compound	space group	system	functional	remark	result
BaTa2O6	#123	-	TM	-	formation energy -3.0 eV per atom
BaRhAl4Si2	#123	-	r2SCAN	-	ρ(300 K) 30 micro-ohm cm
TaZrMo2P4	Pmm2	-	HSE06	-	V/N 15 Å³/atom
Zn5In2S8	#119	-	PBEsol	without LO-TO splitting	highest phonon wavenumber at q = 0 (without LO–TO splitting) 337 cm^-1
Ge3C	P3m1	-	PBEsol	without LO-TO splitting	highest phonon wavenumber at q = 0 (without LO–TO splitting) 606 cm^-1
ZnY3C	#221	-	MACE-MPA-0 (machine-learned potential)	-	isotropic aggregate VP 5.064 km s⁻¹; transverse sound velocity vt of the polycrystalline aggregate 2.991 km s⁻¹; ΘD (elastic) 346.1 K
Nb3W2Mo	P2/m	+0.75% uniaxial strain along [001]	r2SCAN+SOC	-	D(E) averaged from about 0.2 eV below to about 0.2 eV above EF 0.624 states/eV per atom
Ca4Pd4MgZn	#12	-	HSE06	-	formation energy -0.8 eV per atom
In3GaAlN5	#160	-	r2SCAN+D4	-	theoretical bandgap energy 0.6 eV
PdIn	Pm-3m	+2% biaxial strain in the (111) plane	r2SCAN	-	D(E) averaged from about 0.2 eV below to about 0.2 eV above EF 0.325 states/eV per atom; average vF 10.83 10⁵ m/s; strain energy per atom 7.867 meV per atom; average in-plane stress (tensile positive) 3.989 GPa
BaPbF6	#148	-	PET-MAD-S 1.6 (machine-learned potential)	without LO-TO splitting	highest phonon wavenumber at q = 0 (without LO–TO splitting) 515 cm^-1
MnFe2Ni	I4/mmm	+2% biaxial strain in the (001) plane	PET-OMat-S (machine-learned potential)	without LO-TO splitting	highest phonon wavenumber at q = 0 (without LO–TO splitting) 260 cm^-1